Simulation summary

Crystal & Symmetry & System & Method & Remark & Nearest-neighbour Pt–O distance, charge state +2 [Å] & off-center displacement of Pt (charge state +2) [Å] & Nearest-neighbour Pt–O distance, charge state +1 [Å] & off-center displacement of Pt (charge state +1) [Å] & Nearest-neighbour Pt–O distance, charge state 0 [Å] & off-center displacement of Pt (charge state 0) [Å] \\
\hline
wurtzite BeO & P63mc & Pt on Be's site & HSE06 & - & 1.91 & 0.51 & 1.96 & 0.31 & 1.99 & 0.25 \\
ZrSiO$_4$ & I4$_1$/amd & Pt$_{Zr}$ defect & HSE06 & this charge state isn't settled & 1.95 & 0.46 & 1.96 & 0.44 & 1.96 & 0.46 \\